Simulation summary

Crystal & Space group & System & Functional & Remark & Result \\
\hline
tetragonal TiCu$_3$Zn$_4$ & P4/mmm, tetragonal & neutral Zn antisite on the Ti site ($\mathrm{Zn_{Ti}}$), calculated in a cell of 32 atoms & PBEsol & - & electronic density of states near the Fermi level (within about 0.4 eV) 0.421 states/eV per atom \\
triclinic Cd$_4$HgS$_2$Se$_3$ & P1, triclinic & substitutional Cl on the S site ($\mathrm{Cl_{S}}$) (next to 4 Cd), 1/6 substitution & r2SCAN & - & lattice parameter a 4.316 angstrom; lattice parameter b 6.065 angstrom; lattice constant c 11.37 angstrom; ⟨d⟩ from the doped site to its 4 NNs 2.821 angstrom; relative change in mean atomic volume 2.221 % \\
orthorhombic Cs$_3$AgF$_4$ & Immm, orthorhombic & (100)-oriented surface, 6.0 Å thick film & HSE06 & - & surface energy per unit area 0.31 J m⁻² \\
monoclinic SrWO$_4$ & C2/c, monoclinic & substitutional Re on the W site ($\mathrm{Re_{W}}$), 1/4 substitution & HSE06 & - & theoretical maximum gap around the Fermi energy 3.208 eV; theoretical gap between the highest occupied and lowest unoccupied levels 2.089 eV; net magnetic moment of the simulation cell (spin only) 1 μB; max. atomic spin moment m$_s$ 0.427 μB \\
trigonal HgZn$_3$S$_3$Te & P3m1, trigonal & substitutional P on the S site ($\mathrm{P_{S}}$) (next to 3 Hg and 1 Zn), 1/12 substitution & GAM & - & substitution energy 1.21 eV \\
triclinic Ti$_5$Mo & P$\bar{1}$, triclinic & - & optPBE-vdW & - & electronic density of states near the Fermi level (within about 0.2 eV) 1.266 states/eV per atom \\
triclinic Cs$_2$SbSnH & P$\bar{1}$, triclinic & neutral interstitial Cu atom ($\mathrm{Cu_{i}}$), calculated in a cell of 30 atoms & r2SCAN & - & net magnetic moment of the simulation cell (spin only) 1 μB; max. atomic spin moment m$_s$ 0.178 μB \\
orthorhombic RuPdGeSi & Pmn2$_1$, orthorhombic & (010)-oriented surface, 11.3 Å thick film & HSE06 & - & WF 4.81 eV \\
monoclinic InAl$_2$Ga$_3$Se$_5$S & Cm, monoclinic & - & r²SCAN+D3(BJ) & - & V/N 24.9 Å³/atom \\
cubic ScNbCo$_4$ & F$\bar{4}$3m, cubic & neutral Sc monovacancy ($\mathrm{V_{Sc}}$), 24-site supercell, all Δμ = 0 relative to the elemental phases & HSE06 & doubtful: it includes the strain energy of another functional's geometry & formation enthalpy 2.57 eV \\
rhombohedral TiMo$_2$Si$_2$C$_5$ & R3m, rhombohedral & neutral Mo monovacancy ($\mathrm{V_{Mo}}$) (site 2 of 2), 40-site supercell, all Δμ = 0 relative to the elemental phases & r2SCAN & - & formation enthalpy 2.88 eV \\
triclinic In$_5$Ga$_2$As$_7$ & P1, triclinic & neutral In antisite on the As site ($\mathrm{In_{As}}$) (site 4 of 7), calculated in a cell of 28 atoms & TM & - & theoretical gap between the highest occupied and lowest unoccupied levels 0.000 eV \\